Relaxed structures from a DFT study of these cases:
- (tert-butylimido)tris(dimethylamido)tantalum adsorbed on a full inhibitor layer of (dimethylamino)trimethylsilane (bound by SiMe3(NMe2) + H* → SiC3H9* + C2H7N; 2.8 per nm²) on amorphous SiO2 with 4.1 OH per nm²
- the reaction O-H* + Ta(NtBu)(NMe2)3 → O-Ta(NtBu)(NMe2)2* + HNMe2 (Ta(NtBu)(NMe2)3 = (tert-butylimido)tris(dimethylamido)tantalum) at a full inhibitor layer of (dimethylamino)trimethylsilane (bound by SiMe3(NMe2) + H* → SiC3H9* + C2H7N; 2.8 per nm²) on amorphous SiO2 with 4.1 OH per nm²
- the reaction O-H* + Ta(NtBu)(NMe2)3 → O-Ta(NHtBu)(NMe2)3* (Ta(NtBu)(NMe2)3 = (tert-butylimido)tris(dimethylamido)tantalum) at a full inhibitor layer of (dimethylamino)trimethylsilane (bound by SiMe3(NMe2) + H* → SiC3H9* + C2H7N; 2.8 per nm²) on amorphous SiO2 with 4.1 OH per nm²
- the reaction O-[C3H9Si]* + Ta(NtBu)(NMe2)3 → O-Ta(NtBu)(NMe2)2* + [C3H9Si]NMe2 (Ta(NtBu)(NMe2)3 = (tert-butylimido)tris(dimethylamido)tantalum) at a full inhibitor layer of (dimethylamino)trimethylsilane (bound by SiMe3(NMe2) + H* → SiC3H9* + C2H7N; 2.8 per nm²) on amorphous SiO2 with 4.1 OH per nm²
- (tert-butylimido)tris(dimethylamido)tantalum adsorbed on a full inhibitor layer of (dimethylamino)trimethylsilane (bound by SiMe3(NMe2) + H* → SiC3H9* + C2H7N; 2.8 per nm²), less one molecule per cell, on amorphous SiO2 with 4.1 OH per nm²
- the reaction O-H* + Ta(NtBu)(NMe2)3 → O-Ta(NtBu)(NMe2)2* + HNMe2 (Ta(NtBu)(NMe2)3 = (tert-butylimido)tris(dimethylamido)tantalum) at a full inhibitor layer of (dimethylamino)trimethylsilane (bound by SiMe3(NMe2) + H* → SiC3H9* + C2H7N; 2.8 per nm²), less one molecule per cell, on amorphous SiO2 with 4.1 OH per nm²
- the reaction O-H* + Ta(NtBu)(NMe2)3 → O-Ta(NHtBu)(NMe2)3* (Ta(NtBu)(NMe2)3 = (tert-butylimido)tris(dimethylamido)tantalum) at a full inhibitor layer of (dimethylamino)trimethylsilane (bound by SiMe3(NMe2) + H* → SiC3H9* + C2H7N; 2.8 per nm²), less one molecule per cell, on amorphous SiO2 with 4.1 OH per nm²
- the reaction O-[C3H9Si]* + Ta(NtBu)(NMe2)3 → O-Ta(NtBu)(NMe2)2* + [C3H9Si]NMe2 (Ta(NtBu)(NMe2)3 = (tert-butylimido)tris(dimethylamido)tantalum) at a full inhibitor layer of (dimethylamino)trimethylsilane (bound by SiMe3(NMe2) + H* → SiC3H9* + C2H7N; 2.8 per nm²), less one molecule per cell, on amorphous SiO2 with 4.1 OH per nm²

They can include metastable forms and reference structures, such as a clean host or a free molecule. Learned potentials proposed many of the starting structures, and made any amorphous part.

A slab (C22H71N4O60Si33Ta), relaxed in r2SCAN+rVV10 with the first 34 atoms held:
191
Lattice="12.0481 0 0 -0.1842 12.0409 0 0 0 32.5" pbc="T T F"
H 6.495 8.504 6
H 1.397 2.37 6.221
H 5.891 4.253 6.189
H 11.44 11.547 6.236
O 0.269 11.591 6.618
O 0.771 2.226 6.933
O 8.161 3.645 7.092
H 10.633 4.226 7.212
Si 6.606 3.958 7.436
Si 6.571 8.685 7.449
Si 0.771 0.764 7.654
O 7.192 10.182 7.744
H 2.94 4.14 7.884
Si 9.444 3.98 8.027
O 5.941 2.668 8.148
O 7.549 7.546 8.092
O 5.076 8.57 8.086
O 2.237 0.405 8.21
O 6.488 5.182 8.481
O 9.145 0.083 8.704
O 11.695 0.874 8.784
O 9.067 5.368 8.81
O 3.884 10.753 8.875
O 9.703 2.679 8.951
Si 7.654 6.183 8.968
Si 7.948 10.878 9.001
Si 3.326 0.06 9.347
Si 10.2 1.178 9.301
Si 4.285 9.267 9.312
O 8.806 9.659 9.647
O 2.968 8.441 9.835
O 6.863 11.426 10.101
O 5.329 9.28 10.562
O 2.308 11.819 10.685
Si 2.996 4.318 9.327
O 2.966 5.908 9.497
Si 5.34 2.531 9.642
O 4.462 1.172 9.666
O 4.362 3.758 9.984
O 1.782 3.606 10.127
O 7.396 6.415 10.575
Si 2.817 7.039 10.614
O 6.572 2.684 10.681
O 10.343 1.107 10.908
Si 9.217 9.488 11.218
O 1.385 6.792 11.364
O 10.706 10.031 11.483
O 11.766 3.297 11.574
O 4.114 7.048 11.608
O 9.075 3.222 11.725
Si 1.338 3.344 11.662
Si 7.13 11.506 11.7
O 9.023 7.989 11.768
Si 10.477 2.387 11.898
Si 7.603 2.524 11.901
Si 4.973 8.413 11.915
O 7.864 0.936 12.045
Si 7.699 7.078 12.042
Si 1.993 0.323 12.112
O 8.244 10.43 12.085
O 2.012 1.953 12.181
O 0.291 11.909 12.341
O 6.411 7.984 12.496
O 1.799 4.583 12.634
O 5.904 11.177 12.694
O 3.972 9.285 12.84
Si 11.368 10.709 12.795
Si 1.234 6.108 12.853
O 2.721 11.657 13.245
O 7.037 3.055 13.314
O 7.963 6.111 13.308
O 10.673 1.932 13.424
O 0.218 9.497 13.403
O 11.895 5.932 13.687
O 1.967 7.277 13.736
H 9.443 4.005 13.836
O 10.267 11.401 13.787
Si 3.364 10.326 13.914
H 4.146 3.208 14.221
Si 5.887 11.469 14.307
O 5.971 1.017 14.435
Si 1.151 8.57 14.353
Si 10.083 0.828 14.454
H 1.238 1.548 14.533
Si 7.152 2.111 14.645
O 8.545 1.281 14.707
O 9.178 4.259 14.725
H 4.913 4.706 14.684
H 4.76 7.372 14.663
Si 8.587 5.787 14.815
O 2.319 9.548 14.877
O 4.533 10.817 14.89
O 9.859 6.811 15.004
H 6.494 7.566 15.01
C 4.263 3.907 15.055
O 7.105 10.869 15.137
Si 11.422 6.521 15.169
H 3.274 4.319 15.253
H 0.658 2.984 15.362
C 5.497 7.681 15.412
O 0.152 7.937 15.445
C 1.18 2.033 15.509
H 5.321 8.724 15.657
H 2.195 2.241 15.826
H 9.739 10.419 15.76
H 3.903 0.809 15.92
O 10.762 0.877 15.895
O 6.679 2.877 15.972
H 0.391 10.654 16.018
O 7.688 5.946 16.11
H 5.324 5.905 16.311
H 9.08 8.89 16.306
O 11.793 5.581 16.434
H 3.231 6.978 16.425
Si 5.081 2.977 16.465
Si 0.181 0.959 16.649
N 5.33 6.872 16.636
C 9.194 9.939 16.571
Si 7.577 10.804 16.741
C 4.288 1.315 16.799
C 0.638 11.272 16.88
H 1.72 11.231 17.022
H 2.742 4.785 17.111
H 8.843 0.994 17.219
C 4.002 7.163 17.18
H 5.007 0.647 17.28
H 8.336 3.239 17.347
H 9.533 4.522 17.272
H 5.21 10.388 17.257
H 3.468 1.452 17.509
H 1.568 7.948 17.514
H 3.959 8.215 17.461
H 9.805 10.026 17.466
C 8.039 0.386 17.622
H 1.637 3.5 17.592
H 9.906 6.66 17.641
H 7.145 1.004 17.706
C 6.153 10.066 17.707
C 1.975 4.508 17.825
H 6.139 8.979 17.775
H 0.163 10.812 17.75
Si 0.537 5.667 17.912
C 8.915 3.936 17.951
H 10.415 8.312 17.952
Ta 7.15 6.426 18.13
H 3.814 6.557 18.059
H 11.513 2.694 18.237
C 5.113 3.706 18.17
C 11.908 1.684 18.323
H 5.16 4.785 18.32
C 1.095 7.403 18.326
C 9.84 7.477 18.359
H 8.32 0.1 18.643
H 9.582 3.355 18.593
N 8.464 7.828 18.613
H 5.983 3.279 18.669
H 4.23 3.363 18.706
H 0.269 8.013 18.688
H 6.172 10.451 18.727
H 11.16 1.076 18.84
H 2.432 4.477 18.816
N 8.049 4.771 18.785
H 0.757 1.714 18.947
H 1.81 7.323 19.151
H 10.317 7.161 19.291
H 10.557 5.109 19.368
C 11.639 5.072 19.423
N 6.073 6.704 19.544
H 8.927 9.696 19.467
H 11.935 4.059 19.695
H 3.881 8.313 19.687
C 8.396 8.765 19.712
H 7.563 3.08 19.962
H 3.526 5.795 20.029
H 7.365 9.004 19.95
C 7.861 4.134 20.075
H 11.943 5.726 20.247
H 5.221 9.11 20.512
H 7.097 4.651 20.647
C 4.51 8.285 20.576
H 8.874 8.35 20.612
H 8.797 4.13 20.653
C 5.248 6.943 20.696
H 4.711 4.848 20.933
C 4.217 5.819 20.872
H 3.876 8.449 21.451
H 3.634 5.972 21.783
H 6.873 7.784 21.873
C 6.126 6.995 21.959
H 6.647 6.05 22.113
H 5.511 7.194 22.84

A slab (C20H64N3O60Si33Ta), relaxed in r2SCAN+rVV10 with the first 34 atoms held:
181
Lattice="12.0481 0 0 -0.1842 12.0409 0 0 0 32.5" pbc="T T F"
H 6.495 8.504 6
H 1.397 2.37 6.221
H 5.891 4.253 6.189
H 11.44 11.547 6.236
O 0.269 11.591 6.618
O 0.771 2.226 6.933
O 8.161 3.645 7.092
H 10.633 4.226 7.212
Si 6.606 3.958 7.436
Si 6.571 8.685 7.449
Si 0.771 0.764 7.654
O 7.192 10.182 7.744
H 2.94 4.14 7.884
Si 9.444 3.98 8.027
O 5.941 2.668 8.148
O 7.549 7.546 8.092
O 5.076 8.57 8.086
O 2.237 0.405 8.21
O 6.488 5.182 8.481
O 9.145 0.083 8.704
O 11.695 0.874 8.784
O 9.067 5.368 8.81
O 3.884 10.753 8.875
O 9.703 2.679 8.951
Si 7.654 6.183 8.968
Si 7.948 10.878 9.001
Si 3.326 0.06 9.347
Si 10.2 1.178 9.301
Si 4.285 9.267 9.312
O 8.806 9.659 9.647
O 2.968 8.441 9.835
O 6.863 11.426 10.101
O 5.329 9.28 10.562
O 2.308 11.819 10.685
Si 3.013 4.306 9.328
O 2.992 5.899 9.476
Si 5.355 2.519 9.65
O 4.465 1.169 9.661
O 4.38 3.751 9.99
O 1.8 3.597 10.137
O 7.391 6.411 10.577
Si 2.829 7.029 10.591
O 6.586 2.642 10.699
O 10.357 1.111 10.91
Si 9.171 9.485 11.231
O 1.391 6.777 11.322
O 10.648 10.052 11.499
O 11.781 3.279 11.6
O 4.115 7.041 11.594
Si 1.353 3.331 11.672
Si 7.095 11.515 11.695
O 9.09 3.205 11.759
O 9.01 7.979 11.781
Si 10.493 2.368 11.93
Si 7.626 2.484 11.92
Si 4.97 8.402 11.917
Si 7.682 7.071 12.049
Si 1.988 0.313 12.109
O 7.928 0.902 12.056
O 8.142 10.374 12.093
O 2.02 1.942 12.202
O 0.282 11.904 12.323
O 6.397 7.967 12.513
O 1.813 4.582 12.631
O 5.769 11.345 12.598
Si 1.237 6.106 12.808
Si 11.362 10.706 12.79
O 3.999 9.256 12.886
O 2.717 11.604 13.207
O 7.056 2.975 13.341
O 7.938 6.106 13.322
O 0.219 9.486 13.367
O 10.691 1.916 13.466
O 11.861 5.943 13.579
O 1.952 7.272 13.709
O 10.287 11.387 13.809
Si 3.355 10.306 13.93
H 9.358 3.978 13.958
H 4.358 2.77 14.097
Si 5.842 11.484 14.232
Si 1.136 8.559 14.331
H 4.696 4.472 14.412
Si 10.13 0.798 14.508
O 6.027 0.992 14.599
H 1.478 0.523 14.727
Si 7.221 2.089 14.709
O 8.6 1.243 14.792
C 4.27 3.56 14.844
O 9.018 4.245 14.819
Si 8.519 5.808 14.837
O 7.127 10.726 14.769
H 9.32 9.281 14.889
O 2.285 9.547 14.886
O 4.509 10.857 14.893
H 3.206 3.731 14.999
O 9.864 6.714 15.017
H 1.196 2.217 15.11
Si 11.436 6.469 15.087
O 0.114 7.906 15.39
C 1.476 1.25 15.539
H 2.498 1.31 15.909
O 10.824 0.809 15.951
O 6.805 2.926 16.008
H 6.156 8.158 15.961
C 9.238 9.49 15.955
O 7.632 6.11 16.144
H 10.02 10.201 16.217
O 11.882 5.485 16.291
Si 7.558 10.172 16.27
Si 5.195 3.145 16.414
H 9.412 8.565 16.482
H 0.166 10.211 16.452
C 6.241 8.939 16.72
Si 0.213 0.652 16.754
H 4.54 0.737 16.783
H 2.898 4.614 16.827
H 5.276 9.447 16.79
H 1.684 3.343 16.947
H 2.375 7.34 17.01
H 9.611 4.317 17.219
H 5.196 5.527 17.16
C 0.354 10.929 17.248
H 6.857 0.201 17.286
H 8.615 0.172 17.397
C 4.588 1.656 17.369
C 2.083 4.229 17.433
H 1.4 10.818 17.55
C 7.532 11.597 17.48
C 5.287 4.541 17.62
H 8.533 3.007 17.698
Si 0.8 5.532 17.661
H 10.614 6.882 17.748
H 6.398 8.475 17.698
H 3.599 1.851 17.788
C 1.661 7.18 17.823
H 0.993 8.039 17.849
H 10.811 8.622 17.922
H 11.847 2.671 18.096
C 9.168 3.814 18.081
H 6.273 4.438 18.084
H 11.778 10.65 18.102
H 5.265 1.488 18.212
Ta 7.722 6.423 18.18
C 0.06 1.638 18.315
H 2.488 3.929 18.401
H 4.567 4.47 18.427
C 10.43 7.722 18.417
H 7.446 11.248 18.511
H 9.979 3.368 18.662
N 9.02 7.833 18.705
H 2.228 7.169 18.758
H 11.319 1.217 18.944
H 0.99 1.633 18.89
N 8.402 4.727 18.923
H 4.279 8.377 18.916
H 9.248 9.872 19.142
C -0.078 5.137 19.277
H 10.893 5.283 19.307
H 11.012 7.572 19.334
N 6.474 6.857 19.375
H 0.135 4.112 19.58
H 3.873 5.989 19.619
C 8.802 8.967 19.578
H 7.741 9.142 19.73
H 5.47 9.362 19.772
C 4.766 8.534 19.879
H 7.414 3.184 19.965
H 0.355 5.79 20.041
C 8.023 4.08 20.163
C 5.482 7.257 20.338
C 4.44 6.148 20.535
H 4.007 8.826 20.609
H 9.278 8.811 20.558
H 8.913 3.752 20.716
H 7.45 4.762 20.786
H 4.924 5.209 20.809
H 3.742 6.426 21.33
H 6.91 8.313 21.599
C 6.174 7.514 21.686
H 6.687 6.614 22.028
H 5.439 7.801 22.442

A slab (C12H44O60Si33), relaxed in r2SCAN+rVV10 with the first 34 atoms held:
149
Lattice="12.0481 0 0 -0.1842 12.0409 0 0 0 27.5" pbc="T T F"
H 6.495 8.504 6
H 1.397 2.37 6.221
H 5.891 4.253 6.189
H 11.44 11.547 6.235
O 0.269 11.591 6.618
O 0.771 2.226 6.933
O 8.161 3.645 7.092
H 10.633 4.226 7.212
Si 6.606 3.958 7.436
Si 6.571 8.685 7.449
Si 0.771 0.764 7.654
O 7.192 10.182 7.743
H 2.94 4.14 7.884
Si 9.444 3.98 8.027
O 5.941 2.668 8.148
O 7.549 7.546 8.092
O 5.076 8.57 8.086
O 2.237 0.405 8.21
O 6.488 5.182 8.481
O 9.145 0.083 8.704
O 11.695 0.874 8.784
O 9.067 5.368 8.81
O 3.884 10.753 8.875
O 9.703 2.679 8.951
Si 7.654 6.183 8.968
Si 7.948 10.878 9
Si 3.326 0.06 9.347
Si 10.2 1.178 9.301
Si 4.285 9.267 9.312
O 8.806 9.659 9.647
O 2.968 8.441 9.835
O 6.863 11.426 10.101
O 5.329 9.28 10.562
O 2.308 11.819 10.685
Si 3.021 4.298 9.327
O 3.056 5.893 9.464
O 4.475 1.157 9.66
Si 5.366 2.508 9.665
O 4.376 3.731 9.995
O 1.791 3.618 10.137
O 7.276 6.469 10.506
Si 2.867 7.023 10.568
O 6.533 2.619 10.793
O 10.34 1.099 10.904
O 1.413 6.786 11.249
Si 9.185 9.456 11.215
O 11.723 3.29 11.549
O 10.67 9.984 11.48
O 4.123 7.053 11.606
Si 1.289 3.327 11.651
O 8.995 7.942 11.728
Si 7.108 11.472 11.722
O 9.038 3.165 11.763
Si 10.452 2.364 11.924
Si 4.973 8.416 11.931
Si 7.602 2.436 12
Si 7.651 7.061 11.952
Si 1.956 0.305 12.106
O 7.931 0.858 12.071
O 8.175 10.342 12.098
O 1.948 1.937 12.198
O 0.263 11.848 12.28
O 6.401 7.945 12.534
O 1.716 4.581 12.627
Si 1.183 6.124 12.711
Si 11.401 10.621 12.767
O 5.898 11.258 12.783
O 4.002 9.283 12.893
O 7.955 5.868 12.983
O 2.653 11.615 13.246
O 11.716 6.13 13.286
O 0.277 9.398 13.291
O 10.754 1.83 13.411
O 7.09 2.811 13.492
O 1.94 7.187 13.7
Si 3.317 10.314 13.944
O 10.362 11.253 13.854
Si 1.139 8.489 14.312
Si 5.899 11.327 14.433
Si 10.302 0.711 14.484
Si 8.551 5.702 14.479
O 9.235 4.23 14.582
H 5.412 4.499 14.67
Si 7.393 1.927 14.849
Si 11.276 6.518 14.822
O 9.699 6.819 14.786
O 6.218 0.814 14.892
O 8.767 1.064 14.855
O 2.268 9.488 14.884
O 4.43 10.878 14.941
H 1.878 3.647 15.093
H 4.103 3.492 15.187
H 9.958 4.156 15.217
H 5.415 7.76 15.187
O 6.941 10.337 15.155
O 0.061 7.828 15.327
H 6.497 5.807 15.374
C 4.828 4.223 15.552
O 7.411 6.019 15.577
O 11.206 0.847 15.809
H 0.725 2.537 15.832
O 11.572 5.301 15.831
H 4.262 5.095 15.89
C 1.464 3.309 16.047
O 7.224 2.815 16.176
C 5.334 8.149 16.205
H 2.449 6.42 16.336
H 8.818 8.319 16.341
H 4.33 8.557 16.331
H 10.802 9.893 16.308
H 2.272 2.856 16.622
Si 6.626 9.458 16.552
H 0.453 10.235 16.643
Si 5.864 3.432 16.906
Si 0.685 4.757 16.899
H 5.45 7.312 16.899
H 4.501 1.357 16.955
C 11.483 10.349 17.025
C 8.237 8.762 17.148
C 1.93 6.1 17.243
Si 11.323 0.109 17.296
H 8.881 0.03 17.574
H 8.835 9.544 17.62
H 4.97 11.004 17.584
H 1.651 0.653 17.676
C 4.874 2.065 17.697
H 1.464 6.981 17.689
H 7.074 5.381 17.86
H 2.689 5.731 17.94
H 8.055 7.982 17.892
C 5.94 10.594 17.866
H 11.419 9.775 17.953
H 6.611 11.427 18.087
C 9.71 0.407 18.178
C 0.721 0.817 18.226
H 4.016 2.482 18.235
C 6.418 4.6 18.243
H 9.532 1.473 18.338
H 11.023 3.603 18.277
H 5.473 1.509 18.422
H 0.631 1.881 18.433
C 11.79 4.359 18.454
H 5.557 5.074 18.722
H 11.287 5.263 18.809
H 5.805 10.029 18.794
H 6.956 4.045 19.016
H 9.492 11.948 19.149
H 0.811 0.296 19.184
H 0.388 4.004 19.26

A slab (C22H71N4O60Si33Ta), relaxed in r2SCAN+rVV10 with the first 34 atoms held:
191
Lattice="12.0481 0 0 -0.1842 12.0409 0 0 0 32.5" pbc="T T F"
H 6.495 8.504 6
H 1.397 2.37 6.221
H 5.891 4.253 6.189
H 11.44 11.547 6.236
O 0.269 11.591 6.618
O 0.771 2.226 6.933
O 8.161 3.645 7.092
H 10.633 4.226 7.212
Si 6.606 3.958 7.436
Si 6.571 8.685 7.449
Si 0.771 0.764 7.654
O 7.192 10.182 7.744
H 2.94 4.14 7.884
Si 9.444 3.98 8.027
O 5.941 2.668 8.148
O 7.549 7.546 8.092
O 5.076 8.57 8.086
O 2.237 0.405 8.21
O 6.488 5.182 8.481
O 9.145 0.083 8.704
O 11.695 0.874 8.784
O 9.067 5.368 8.81
O 3.884 10.753 8.875
O 9.703 2.679 8.951
Si 7.654 6.183 8.968
Si 7.948 10.878 9.001
Si 3.326 0.06 9.347
Si 10.2 1.178 9.301
Si 4.285 9.267 9.312
O 8.806 9.659 9.647
O 2.968 8.441 9.835
O 6.863 11.426 10.101
O 5.329 9.28 10.562
O 2.308 11.819 10.685
Si 3.056 4.308 9.313
O 3.168 5.902 9.416
Si 5.361 2.494 9.644
O 4.478 1.146 9.657
O 4.384 3.711 10.01
O 1.801 3.657 10.101
Si 2.872 7.008 10.52
O 7.39 6.363 10.602
O 6.59 2.59 10.685
O 10.363 1.072 10.903
O 1.361 6.74 11.049
Si 9.149 9.446 11.233
O 11.751 3.268 11.517
O 10.615 10.019 11.533
O 9.119 3.2 11.569
Si 1.307 3.358 11.612
O 4.082 7.061 11.611
Si 7.109 11.504 11.71
Si 7.701 2.467 11.835
O 8.981 7.944 11.778
Si 10.479 2.364 11.886
Si 4.949 8.417 11.922
Si 1.898 0.326 12.075
O 7.971 0.883 12.051
O 1.951 1.957 12.145
Si 7.661 7.028 12.088
O 8.116 10.327 12.112
O 0.193 11.907 12.288
Si 1.106 6.192 12.55
O 6.374 7.959 12.493
O 1.664 4.652 12.553
O 5.861 11.347 12.726
Si 11.298 10.712 12.819
O 4.029 9.33 12.89
H 5.153 4.077 12.975
O 11.646 6.232 13.127
O 2.552 11.606 13.214
O 7.274 3.024 13.266
O 10.631 1.93 13.432
O 1.904 7.315 13.431
H 4.325 2.584 13.474
O 7.894 6.19 13.479
O 0.138 9.505 13.455
C 4.521 3.622 13.738
H 3.577 4.166 13.703
O 10.211 11.403 13.836
Si 3.285 10.346 13.906
Si 1.135 8.501 14.261
Si 5.778 11.599 14.343
Si 10.141 0.839 14.534
H 7.566 8.931 14.519
O 6.061 1.13 14.6
H 0.464 2.712 14.582
H 2.046 3.485 14.621
H 5.661 6.146 14.603
Si 7.271 2.201 14.658
Si 11.278 6.49 14.714
O 9.835 7.118 14.848
O 2.284 9.474 14.843
O 8.633 1.346 14.925
O 4.339 11.082 14.854
Si 8.25 6.811 15.032
C 1.263 3.058 15.238
O 7.495 8.237 15.179
O 0.26 7.632 15.3
O 6.815 10.813 15.284
Si 5.206 3.928 15.446
O 11.449 5.115 15.512
C 5.176 5.774 15.51
H 4.141 6.116 15.453
H 4.972 8.606 15.648
H 11.358 9.903 15.556
H 1.678 2.195 15.745
O 6.772 3.318 15.706
H 1.955 0.068 15.887
O 10.992 0.861 15.903
H 2.427 5.957 16.281
H 4.055 1.994 16.383
Si 0.549 4.311 16.397
O 8.012 6.066 16.441
H 5.653 6.242 16.359
C 11.19 10.14 16.598
C 4.196 3.023 16.722
C 5.103 8.899 16.688
H 10.16 9.858 16.813
Si 6.245 10.361 16.818
C 1.569 0.063 16.909
H 3.217 3.464 16.878
Si 11.581 11.9 16.993
C 1.765 5.566 17.052
H 4.119 9.122 17.107
H 5.531 8.036 17.191
H 11.848 9.502 17.192
H 4.226 11.726 17.319
H 5.838 0.705 17.411
H 1.936 0.957 17.416
H 7.543 1.697 17.427
H 7.942 3.882 17.372
H 10.538 5.946 17.407
H 11.179 7.589 17.387
H 1.828 11.239 17.413
H 1.236 6.417 17.482
H 10.914 2.935 17.569
H 8.249 9.145 17.591
H 8.484 10.9 17.555
C 5.273 11.749 17.621
H 4.708 2.983 17.682
H 9.265 1.751 17.791
H 2.383 5.129 17.839
C 7.782 10.105 17.811
C 11.797 3.503 17.859
C 10.75 6.814 18.027
C 8.271 1.698 18.234
H 4.158 6.542 18.226
H 0.465 2.813 18.314
H 5.073 5.028 18.257
N 8.039 4.106 18.36
H 11.505 4.227 18.619
Ta 7.958 6.063 18.579
N 9.547 7.263 18.68
H 5.313 11.617 18.708
C 11.248 0.132 18.765
H 8.177 0.755 18.774
C 4.893 5.957 18.79
H 11.513 6.533 18.77
H 7.588 10.174 18.882
N 6.124 6.704 18.962
H 10.068 9.272 19.012
H 10.05 11.822 18.958
H 11.326 1.155 19.125
H 5.867 2.52 19.077
C 8.012 2.871 19.171
H 5.244 8.602 19.24
H 11.739 11.556 19.369
C 9.825 8.366 19.574
C 6.64 2.68 19.828
H 4.446 5.714 19.766
C 5.894 7.893 19.765
H 10.039 3.185 19.892
H 6.832 8.397 19.994
H 10.684 8.141 20.221
H 8.968 8.583 20.212
C 9.069 2.869 20.274
H 6.373 3.554 20.421
H 6.65 1.807 20.487
N 8.196 5.923 20.605
H 10.311 5.941 20.617
H 9.169 1.859 20.679
H 5.405 7.635 20.713
H 8.782 3.527 21.089
H 6.177 5.642 21.158
C 9.47 5.958 21.307
C 7.163 5.72 21.606
H 9.546 6.856 21.936
H 9.578 5.099 21.98
H 7.341 4.802 22.184
H 7.155 6.548 22.331

A slab (C12H44O60Si33), relaxed in r2SCAN+rVV10 with the first 34 atoms held:
149
Lattice="12.0481 0 0 -0.1842 12.0409 0 0 0 27.5" pbc="T T F"
H 6.495 8.504 6
H 1.397 2.37 6.221
H 5.891 4.253 6.189
H 11.44 11.547 6.235
O 0.269 11.591 6.618
O 0.771 2.226 6.933
O 8.161 3.645 7.092
H 10.633 4.226 7.212
Si 6.606 3.958 7.436
Si 6.571 8.685 7.449
Si 0.771 0.764 7.654
O 7.192 10.182 7.743
H 2.94 4.14 7.884
Si 9.444 3.98 8.027
O 5.941 2.668 8.148
O 7.549 7.546 8.092
O 5.076 8.57 8.086
O 2.237 0.405 8.21
O 6.488 5.182 8.481
O 9.145 0.083 8.704
O 11.695 0.874 8.784
O 9.067 5.368 8.81
O 3.884 10.753 8.875
O 9.703 2.679 8.951
Si 7.654 6.183 8.968
Si 7.948 10.878 9
Si 3.326 0.06 9.347
Si 10.2 1.178 9.301
Si 4.285 9.267 9.312
O 8.806 9.659 9.647
O 2.968 8.441 9.835
O 6.863 11.426 10.101
O 5.329 9.28 10.562
O 2.308 11.819 10.685
Si 3.008 4.297 9.328
O 3.025 5.894 9.454
O 4.472 1.161 9.663
Si 5.358 2.517 9.659
O 4.372 3.741 9.991
O 1.793 3.603 10.15
O 7.295 6.458 10.513
Si 2.856 7.018 10.57
O 6.544 2.643 10.763
O 10.333 1.097 10.91
Si 9.207 9.489 11.215
O 1.413 6.769 11.271
O 10.679 10.044 11.512
O 11.747 3.25 11.583
O 4.142 7.03 11.576
Si 1.315 3.312 11.674
O 9.018 7.97 11.704
Si 7.106 11.479 11.719
O 9.047 3.177 11.772
Si 10.453 2.355 11.941
Si 7.683 7.08 11.94
Si 4.98 8.395 11.912
Si 7.598 2.465 11.977
Si 1.997 0.293 12.126
O 7.892 0.881 12.076
O 8.192 10.369 12.098
O 1.996 1.925 12.211
O 0.303 11.86 12.373
O 6.42 7.963 12.524
O 1.734 4.568 12.643
Si 1.186 6.106 12.743
Si 11.388 10.655 12.83
O 5.899 11.226 12.773
O 4.005 9.241 12.877
O 8 5.953 13.036
O 2.738 11.596 13.236
O 10.688 1.85 13.45
O 7.056 2.876 13.449
O 11.732 6.083 13.353
O 0.225 9.41 13.369
O 1.941 7.2 13.694
Si 3.355 10.27 13.944
O 10.338 11.309 13.903
Si 1.138 8.48 14.337
Si 5.907 11.334 14.416
Si 10.192 0.758 14.536
Si 8.339 6.151 14.621
O 9.723 6.997 14.743
O 6.062 0.855 14.807
O 8.639 1.14 14.831
Si 7.24 1.954 14.788
H 4.15 3.195 14.776
H 4.948 4.773 14.773
H 6.68 7.627 14.768
H 1.761 1.015 14.857
Si 11.255 6.521 14.867
O 2.289 9.476 14.87
O 4.503 10.746 14.953
O 7.094 10.532 15.136
O 7.115 6.965 15.318
C 4.451 4.034 15.408
O 8.647 4.787 15.386
O 0.101 7.806 15.377
H 1.368 2.528 15.661
H 7.967 4.176 15.721
C 1.63 1.48 15.834
H 3.539 4.494 15.801
O 10.935 0.888 15.949
O 11.497 5.325 15.901
O 6.991 2.894 16.084
H 0.054 10.289 16.053
H 2.598 1.445 16.337
H 9.833 10.071 16.254
H 9.101 8.485 16.427
Si 0.293 0.616 16.791
Si 5.569 3.487 16.788
C 9.11 9.494 16.833
Si 7.451 10.296 16.762
C 0.373 10.824 16.945
H 6.02 8.285 17.067
H 1.422 10.583 17.127
H 4.622 1.235 17.26
H 6.565 5.7 17.313
H 8.572 0.491 17.365
H 10.247 2.983 17.355
H 1.549 3.883 17.527
C 6.102 9.268 17.532
H 5.134 9.768 17.455
H 6.816 0.475 17.555
Si 11.454 5.158 17.554
C 7.537 11.921 17.671
C 4.794 2.152 17.827
H 1.798 5.604 17.826
H 11.832 10.429 17.776
H 9.196 4.303 17.857
C 6.095 4.893 17.879
H 9.466 9.449 17.865
C 10.188 3.867 17.991
H 11.565 7.603 18.034
C 1.156 4.75 18.061
H 9.907 7 18.122
H 3.828 2.503 18.203
H 5.223 5.313 18.388
C 10.947 6.762 18.355
C 0.141 1.252 18.532
H 0.2 2.332 18.627
H 6.793 4.55 18.647
H 6.318 9.117 18.594
H 5.416 1.909 18.691
H 7.646 11.706 18.739
H 11.249 0.92 18.98
H 10.281 3.551 19.033
H 0.955 0.817 19.119
H 1.24 4.555 19.133
H 11.027 6.675 19.442
